DFT results

LaAuRuO4 in Pmc21 by DFT-r2SCAN → enthalpy of formation -1.91 eV per atom
AlN4TaTi in Pmma by DFT-r2SCAN → enthalpy of formation -1.42 eV per atom
Na2O13W4 in P21 by DFT-r2SCAN → enthalpy of formation -2.26 eV per atom [expt.: Na2O13W4 (P-1): formation enthalpy -4146 kJ/mol]
SiY4Zr in Cmcm by DFT-r2SCAN → enthalpy of formation -0.25 eV per atom
Fe11Nb5WZr2 in P-6m2 by DFT-r2SCAN → enthalpy of formation -0.03 eV per atom
Ni4S3Se in P-6m2 by DFT-r2SCAN → enthalpy of formation -0.44 eV per atom
I2N3ScZr2 in R3m by r²SCAN+rVV10 → enthalpy of formation -1.71 eV per atom
Mg3Na2Pb2 in C2/m by DFT-r2SCAN → enthalpy of formation -0.19 eV per atom